Formula	Symmetry	System	lab value	Method	Remark	Result
yttrium arsenide YAs	Fm-3m, #225	lattice parameters set to YSb values	-	DFT (PBE)	without LO-TO splitting	highest phonon wavenumber at q = 0 (without LO–TO splitting) 104 1/cm
Cd4SSe2Te	Pm, #6	-	-	DFT (PBE)	-	lattice constant a 7.203 Å; lattice parameter b 4.414 Å; unit-cell parameter c 7.639 Å; density 5.246 g/cm^3; average distance from each atom to its closest neighbor 2.649 Å; cell angle beta (conventional cell) 90.02 °
SnGeO2Se2	Cmmm, #65	lattice parameters set to SnGeO2S2 values	-	MS2	-	electronic density of states near the Fermi level (within about 0.2 eV) 0.169 states/eV per atom
ordered Sn0.7Si0.3	R3m, #160	-	-	GFN1-xTB (tight binding)	-	incompressibility 61 GPa
CsBaClI2	P4/mmm, #123	-	-	HSE06@PBE	-	calculated smallest valence-to-conduction band gap at the same k-point 4.769 eV
molybdenum selenide MoSe2	-	ultrathin sheet, isotropic in-plane strain of -0.5%	-	HSE06@PBE	-	calculated smallest valence-to-conduction band gap at the same k-point 1.992 eV
SiCO4	Cmmm, #65	pressure: 3 GPa	-	HSE06@PBE	-	calculated smallest valence-to-conduction band gap at the same k-point 4.317 eV
chalcopyrite ZnSiAs2	I-42d	-1% biaxial strain in the (001) plane	unstrained ZnSiAs2 (chalcopyrite, I-42d): smallest direct gap = 2.13 eV (300 K, A transition, pseudodirect material)	DFT-LDA	-	calculated smallest valence-to-conduction band gap at the same k-point 1.125 eV